Simulation summary

At the r²SCAN level, interstitial Re in ZrC in Fm-3m shows a Bader charge on Re of 0.79 e, a Re magnetic moment of 0 Bohr magnetons, a relaxation volume of 28.6 Å³, a minimum Re-C distance of 1.96 Å and a minimum Re-Zr distance of 2.51 Å.
According to r2SCAN+rVV10, one Re atom on free-standing monolayer 1H-MoSe2 with two Se vacancies, one in each face and as close as they can be (where it lands) has a Bader charge on the Re atom of -0.23 e, a Hirshfeld spin population of Re, N↑ − N↓ of 0.34 Bohr magnetons, a total magnetization of 1 Bohr magnetons and a minimum Re–Mo distance of 2.38 Å.
At the r²SCAN level, Re migration by the interstitial mechanism in CoSi2 in Fm-3m shows a q_Bader(Re) at the transition state of -0.99 e, a μ(Re) at the transition state of 0.03 Bohr magnetons, a relaxation volume at the saddle point of 14.8 Å³, a d_min(Re-Si) at the TS of 2.31 Å and a d_min(Re-Co) at the TS of 2.80 Å.
According to r²SCAN, an extra Re atom in amorphous TaC (relaxed from the largest voids, mean over sites) (remark: a learned potential made the glass) has a net Bader charge on Re in the relaxed resting position of 0.34 e, a Bader volume of Re at its equilibrium site of 16.2 Å³, a magnetic moment of Re at rest of 0 Bohr magnetons and a distance from Re to its nearest neighbor at rest of 2.08 Å.